Calculations on a neutral vacant Rh site (Va_Rh) (site 1 of 5) in MoFeRh14 [P4/mmm] (cell size N_atoms = 32) with r2SCAN yield a mean outward relaxation of the nearest neighbours around the defect of -0.016 Å and a largest atomic shift in the host crystal of 0.035 Å.

With HISS+SOC, we obtain for a freestanding sheet of Hf2S3Se [Pm] (number of layers: 4) a calculated minimum direct band gap of 1.955 eV and a directional harmonic mean hole mass ⟨1/mh*⟩⁻¹ of 0.247 m0.

With HSE12, we obtain for the (100) surface of BaGeO3 [P212121] (6.8 Å film) an electron affinity χ of 1.12 eV.

Calculations on a substitutional Ge impurity at the Sb site (Ge_Sb) in La3SbO3 [P-1] (substitution level 1/4) with LDA (remark: doubtful: it includes the strain energy of another functional's geometry) yield an energy of substitution of 1.33 eV.

With TASK, we obtain for U3H2O10 [P-1] a calculated largest energy gap near the Fermi level of 2.561 eV and a calculated ε(lowest unoccupied) − ε(highest occupied) of 2.561 eV.

With HSE06, we obtain for a neutral vacant As site (Va_As) (next to 4 In) in In3Al2As5 [I-4m2] (cell size N_atoms = 30) a calculated largest energy gap near the Fermi level of 0.610 eV and a calculated ε(lowest unoccupied) − ε(highest occupied) of 0.000 eV.

Calculations on the (010) surface of Hg2Zn3Se4Te [Imm2] (8.4 Å film) with GAM yield a calculated minimum direct band gap of 0.598 eV.

Calculations on a substitutional Re impurity at the Ti site (Re_Ti) in CaTi2O4 [Cmcm] (substitution level 1/12) with optB88-vdW (remark: doubtful: it includes the strain energy of another functional's geometry) yield an energy of substitution of 5.41 eV.

Calculations on Sr2AlGeP [P2_1/m] with HSE06 yield a formation enthalpy of -0.80 eV/atom.

With r2SCAN, we obtain for Y3Cu4Ga4 [Immm] a formation enthalpy of -0.48 eV/atom.

With r2SCAN, we obtain for neutral antisite Au on the Ti sublattice (Au_Ti) in TiPd4Au3 [I4/mmm] (cell size N_atoms = 32) a mean outward relaxation of the nearest neighbours around the defect of 0.059 Å and a largest atomic shift in the host crystal of 0.078 Å.

With MACE-MPA-0 (machine-learned potential), we obtain for a neutral vacant Bi site (Va_Bi) (5-fold site) in Hf2GaBi3 [P-4m2] (vs. pure elements, 24 atoms/cell) a formation energy of 2.13 eV.

Calculations on the (110) surface of FeNiZn2 [P4/mmm] (3.7 Å film) with HSE06 yield an electronic density of states near the Fermi level (within about 0.2 eV) of 0.291 states/eV per atom and a highest spin magnetic moment among all atomic sites of 2.951 Bohr magnetons.

With HISS, we obtain for the (0 1 0) face of AgTl2CrCl6 [C2/m] (6.9-Å-thick slab) a magnetic moment per atom of 0.30 Bohr magnetons per atom.

Calculations on the (0 1 0) face of MnCo2 [Cmcm] (6.3-Å-thick slab) with PBEsol+SOC (remark: doubtful) yield a magnetic moment per atom of 0.51 Bohr magnetons per atom.

Calculations on the (001) surface of AgCuF3 [Pnma] (8.3 Å film) with PBEsol (remark: doubtful) yield a magnetic moment per atom of 0.07 Bohr magnetons per atom.